crystal, case, method, remark, E_HOMO vs. vacuum level on the side with the atom [eV], energy of the lowest unoccupied state referenced to the atom-side vacuum level [eV]
"one Re atom on free-standing monolayer 1H-MoTe2 with two Te vacancies, one in each face and as close as they can be", "where it lands, in a periodic sheet of 61 atoms", HSE06+rVV10 on r2SCAN+rVV10 geometries, -, -5.12, -4.12
"one Cd atom on suspended single-layer 1H-MoTe2 with two vertically aligned Te vacancies, one per face", "adsorbed state, 61-atom supercell of the sheet", r2SCAN+rVV10, -, -4.74, -4.09
"one Hf atom on suspended single-layer 1H-MoTe2 with two vertically aligned Te vacancies, one per face", "adsorbed state, 61-atom supercell of the sheet", HSE06+rVV10 on r2SCAN+rVV10 geometries, -, -4.98, -3.68
one Ca atom adsorbed on free-standing monolayer h-BN perforated by a six-atom (one-ring) hole, "adsorbed state, 66-atom supercell of the sheet", r2SCAN+rVV10, -, -5.06, -2.92
"one Cr atom on free-standing pristine monolayer MoS2 in the 1H phase, under 2% biaxial tension", "adsorbed state, 81-atom supercell of the sheet", r2SCAN+rVV10, the spin state depends on the k-mesh, -4.40, -4.28
single Pb atom on free-standing ML 1H-WSe2 with a pair of nearest-neighbour vacant Se columns, "adsorbed state, 77-atom supercell of the sheet", HSE06+rVV10 on r2SCAN+rVV10 geometries, -, -5.37, -4.20
"one Cr atom on free-standing pristine monolayer WSe2 in the 1H phase, under 2% biaxial tension", "adsorbed state, 81-atom supercell of the sheet", HSE06+rVV10 on r2SCAN+rVV10 geometries, -, -4.03, -3.78
one Re atom on free-standing monolayer 1H-WSe2 with two neighbouring Se vacancies in the upper face, "where it lands from above, in a periodic sheet of 79 atoms", r2SCAN+rVV10, -, -4.93, -4.20
Cs single atom on free-standing 1H-phase MoS2 monolayer with one Re dopant occupying one Mo site, "adsorbed state, 81-atom supercell of the sheet", r2SCAN+rVV10, the spin state depends on the k-mesh, -3.22, -3.05
Cd adatom on a free-standing 1T-HfS2 monolayer containing a single top-layer S vacancy, "adsorbed state reached from the upper face, periodic substrate layer of 47 atoms", r2SCAN+rVV10, -, -4.80, -4.71